Calculated properties

When the P–vacancy complex in elemental tantalum [Im-3m] (vacancy creation plus P insertion beside 14 Ta, PH3 dissociating to supply P and give off H2) is calculated with RPBE on rescaled r2SCAN geometries (remark: not checked against measurements), the heat of solution without zero-point correction is -0.20 eV and the ZPE-corrected solution energy (ZPE from r2SCAN) is -0.40 eV.
We ran PBEsol on r2SCAN geometries on K_Ta in tantalum(IV) carbide [Fm-3m] (Δμi ≤ 0 and vacancy E_f ≥ 0 as the only bounds on the rich limits, no limits from other compounds) (remark: not checked against measurements) and found that its solution energy of K under Ta-rich conditions, relative to bulk K is 5.93 eV and its solution energy of K under C-rich conditions, relative to bulk K is 5.50 eV.